monoclinic ZrO2 in P2_1/c, titanium-vacancy pair (Ti_Zr–V_O), charge +1, spin 1/2, on the O site with 3 Zr at a mean 2.09 Å, about C1 symmetry, nucleus: O with 1 Ti at 1.95 Å and 2 Zr at 2.11 to 2.17 Å, 1.95 Å from the atom with the most spin / r²SCAN on HSE06 geometries (remark: in a test radical the isotropic part was over 25% off the all-electron value) / isotropic ¹⁷O hyperfine coupling a: 4.97 MHz / axial ¹⁷O hyperfine coupling b (A∥ = a + 2b): -1.78 MHz
HfZrO4 in Pc, Ga on Hf's site next to Sc on Hf's site, polar orthorhombic phase, Hf and Zr in alternate (001) planes, charge -1, spin 1/2, about C1 symmetry, nucleus: O with 1 Ga at 2.00 Å, 1 Zr at 2.34 Å and 1 Sc at 2.41 Å, with the most spin / DD-PBE0 on HSE06 geometries (remark: this charge is never the stable one) / isotropic ¹⁷O hyperfine coupling a: -44.6 MHz / axial ¹⁷O hyperfine coupling b (A∥ = a + 2b): -121 MHz / quadrupole coupling eQVzz/h of ¹⁷O: -12.9 MHz / net spin on the atom (in its Voronoi cell): 0.808 electrons
monoclinic HfO2 in P21/c, Si on Hf's site next to Sn on Hf's site, charge -1, spin 1/2, about C1 symmetry, nucleus: O with 1 Si at 1.67 Å and 2 Hf at 2.35 to 2.45 Å, 2.86 Å from the atom with the most spin / r²SCAN on HSE06 geometries (remark: this charge is never the stable one; in a test radical the isotropic part was over 25% off the all-electron value) / isotropic ¹⁷O hyperfine coupling a: -57.2 MHz / axial ¹⁷O hyperfine coupling b (A∥ = a + 2b): -4.74 MHz
bixbyite Y2O3, germanium-germanium pair (Ge_Y–Ge_Y), charge +1, spin 1/2, on the Y site with 6 O at a mean 2.28 Å and the Y site with 6 O at a mean 2.28 Å, about C1 symmetry, nucleus: O with 1 Ge at 1.82 Å and 2 Y at 2.26 to 2.32 Å, 1.82 Å from the atom with the most spin / r²SCAN on HSE06 geometries (remark: this charge is never the stable one; in a test radical the isotropic part was over 25% off the all-electron value) / isotropic ¹⁷O hyperfine coupling a: -49.4 MHz / axial ¹⁷O hyperfine coupling b (A∥ = a + 2b): -15.2 MHz
alpha-Al2O3, lanthanum-yttrium pair (La_Al–Y_Al), charge +1, spin 1/2, about C1 symmetry, nucleus: O with 4 Al at 1.86 to 1.98 Å, 2.61 Å from the atom with the most spin / DD-PBE0 on HSE06 geometries / isotropic ¹⁷O hyperfine coupling a: -2.58 MHz / axial ¹⁷O hyperfine coupling b (A∥ = a + 2b): -3.23 MHz / quadrupole coupling eQVzz/h of ¹⁷O: 2.33 MHz / net spin on the atom (in its Voronoi cell): 0.016 electrons
rock-salt MgO, scandium-scandium pair (Sc_Mg–Sc_Mg), charge 0, spin 1, about D2h symmetry, nucleus: O with 5 Mg at 2.06 to 2.13 Å and 1 Sc at 2.17 Å, 2.17 Å from the atom with the most spin, mean of 4 alike / DD-PBE0 on HSE06 geometries / isotropic ¹⁷O hyperfine coupling a: -2.88 MHz / axial ¹⁷O hyperfine coupling b (A∥ = a + 2b): -1.51 MHz / quadrupole coupling eQVzz/h of ¹⁷O: -0.66 MHz / net spin on the atom (in its Voronoi cell): 0.032 electrons
wurtzite ZnO in P6_3mc, sodium-sodium pair (Na_Zn–Na_Zn), charge -1, spin 1/2, about Cs symmetry, nucleus: O with 3 Zn at 1.92 to 1.93 Å and 1 Na at 2.19 Å, 3.3 Å from the atom with the most spin / PBEsol on HSE06 geometries (remark: another electronic state than HSE06's) / isotropic ¹⁷O hyperfine coupling a: -2.14 MHz / axial ¹⁷O hyperfine coupling b (A∥ = a + 2b): -5.77 MHz / quadrupole coupling eQVzz/h of ¹⁷O: 3.80 MHz / net spin on the atom (in its Voronoi cell): 0.036 electrons
hexagonal La2O3 in P-3m1, zinc replacing lanthanum, charge 0, spin 1/2, about Cs symmetry, nucleus: O with 1 Zn at 2.01 Å and 3 La at 2.43 to 2.53 Å, 3.11 Å from the atom with the most spin, mean of 2 alike / HSE06 (remark: a lower, rearranged state exists) / isotropic ¹⁷O hyperfine coupling a: -3.43 MHz / axial ¹⁷O hyperfine coupling b (A∥ = a + 2b): -4.97 MHz / quadrupole coupling eQVzz/h of ¹⁷O: -2.82 MHz / field-gradient asymmetry η: 0.45 / net spin on the atom (in its Voronoi cell): 0.027 electrons / net s spin on the atom (in its PAW sphere): 0.001 electrons